Calculated properties

Compound  Space group  Case  Method  E_surf [J m⁻²]
intermetallic Nb₆AlSn(110) surface  Pm3̄, no. 200  -  r2SCAN meta-GGA  2.22
ordered PbTe₀.₅Se₀.₅(101̄1) surface  R3̄m, no. 166  -  r2SCAN meta-GGA  0.31
CaMnGe₂O₆(111̄) surface  C2/c, no. 15  -  r²SCAN+U  0.93
intermetallic MnOs(100) surface  Pm3̄m, no. 221  -  r2SCAN meta-GGA  2.87
cubic Na₂WO₄(210) surface  -  -  r2SCAN meta-GGA  0.64
intermetallic LaPtAu₂(010) surface  C2/c, no. 15  -  r2SCAN meta-GGA  0.93
Tm₂CdGe₂ (thulium cadmium germanide)  P4/mbm, no. 127  (221) facet  r2SCAN meta-GGA  1.23
Ba₃P₂S₈(0001) surface  P3̄m1, no. 164  -  r2SCAN meta-GGA  0.32
Ga4SnSb2Te  I-4  (132) surface  r²SCAN+rVV10  0.71
ScNi  Pm-3m  (110) surface, no spin  GGA-PBEsol  1.48
BaGaIO₆(21̄1̄2) surface  P312, no. 149  -  r2SCAN meta-GGA  0.89
Y2Al2Ge3  C2/m  (10-1) surface  r2SCAN meta-GGA  0.77